reaction Al(iPr-amd)I* → AlI* + iPr-amd* on Al-terminated NiAl(100), iPr-amd: N,N'-diisopropylacetamidinate by harmonic transition-state theory on RPBE//rev-vdW-DF2 (remark: DFT didn't follow the whole path) => log10 k_fwd (s⁻¹) at 200 °C 4.3, log10 k_fwd (s⁻¹) at 300 °C 5.8, log10 k_fwd (s⁻¹) at 400 °C 6.9, lg(k_rev/s⁻¹) at 300 °C, site-normalised, unit coverages -5.7
B1 magnesium oxide, B_O defect by r2SCAN with HSE06 band edges (remark: an unsure finite-size correction) => dFC (electron capture, initial charge state +4) 1.73 eV, spectral width of the emission at T = 300 K (e⁻ capture, initial q = +4) 0.79 eV
the aqueous conversion of [La(C6H5O7)(OH)(H2O)5]⁻ (dodecahedral, singlet, ligand bound by 2 carboxyl O, protonated at alcohol O) to [La(C6H5O7)(OH)(H2O)3]⁻ (capped octahedral, singlet, ligand bound by 1 alcohol OH and 2 carboxyl O, protonated at coordinated alcohol O), balanced by liquid water; ligand, in any protonation state: citrate by ωB97M-V/SMD//B3LYP-D4 with 12 explicit outer waters and a learned potential's vibrations (remark: not checked against measurements; unsure by about 10 kJ/mol) => standard Gibbs energy difference (products − reactants) at 25 °C 12.0 kJ mol⁻¹
CCHCHCHCC + O → CCCHCHCC + OH reaction with all species adsorbed on Rh(100) by harmonic transition-state theory on optB88-vdW//rev-vdW-DF2 (remark: the same calculation in rev-vdW-DF2 missed its lab check on barriers) => base-10 logarithm of the per-site forward rate constant in s⁻¹ at 200 °C and unit coverages -2.3, base-10 logarithm of the per-site forward rate constant in s⁻¹ at 300 °C and unit coverages 0.3, base-10 logarithm of the per-site forward rate constant in s⁻¹ at 400 °C and unit coverages 2.2, lg(k_rev/s⁻¹) at 300 °C, site-normalised, unit coverages 0.0
single Cu adatom on monolayer h-BN under 1.5% of biaxial tension by transition-state theory on HSE06//r2SCAN+rVV10 with r2SCAN+rVV10's prefactor (remark: the same calculation in r2SCAN+rVV10 missed its lab check on barriers; only a scale, as the barrier is under 3 kT) => hop frequency per pathway in the easiest direction at 25 °C 1e+11 s⁻¹, hop frequency per pathway in the easiest direction at 100 °C 1.8e+11 s⁻¹, hop frequency per pathway in the easiest direction at 250 °C 3.5e+11 s⁻¹, hop frequency per pathway in the easiest direction at 400 °C 5e+11 s⁻¹
YAG (Y3Al5O12) (Ia-3d), Pb on Y's site by DD-RSH-CAM (remark: spin-orbit coupling matters here, and is left out; the host's gap may be too wide; this method missed its lab check) => (+/-) transition level above the valence band 3.82 eV, (+/-) transition level below the conduction band 4.26 eV
HfO₂/SiO₂ bilayer on (001) silicon, Si atom (bonded to 3 Si at 2.31 to 2.33 Å and 1 Sb at 2.54 Å; bonded to the added Sb; 2.1 Å into the Si from the Si/SiO2 interface at the channel's upper face) at a Si dangling bond (backed by two Si and one O) with Sb in place of the Si (charge 0; 0.3 Å into the Si from the Si/SiO2 interface at the channel's upper face) in a stack by r2SCAN ΔSCF on HSE06 geometries (remark: atoms' shifts narrowly missed their lab check; one small model of the interface; the frozen core made Si's shifts 12% too large in test molecules) => change in the same atom's Si 2p binding energy on introducing the defect 0.08 eV
Ta substituting for Si at the (112)[1-10] symmetric tilt grain boundary in C11b MoSi2, 1.22 solute atoms per nm² by r2SCAN + Landauer transport (remark: this method missed its lab check on pure metals' clean boundaries; the functionals differ widely on the added resistance; may not be converged; sensitive to the cell, as the crystal has few channels) => ΔγGB (specific resistance change from the clean GB) -1.8 fΩ m², specific resistance (resistance × area) 13.0 fΩ m², mean electron reflectivity 62.8 %, G/A (Landauer) 0.04828 ×10¹⁵ S/m²